According to HSE06, a Fe substitutional on Ga adjacent to Li at an interstitial site in wurtzite gallium nitride in P63mc, hexagonal (charge 0, spin 2, about Cs symmetry, nucleus: Ga with 4 N at 1.92 to 1.95 Å, 3.01 Å from the atom with the most spin) (remark: the isotropic part lacks core polarization) has an isotropic hf interaction constant a of ⁶⁹Ga of 8.17 MHz and an anisotropic part (A∥ − a_iso)/2 of the ⁶⁹Ga hyperfine interaction of 0.77 MHz.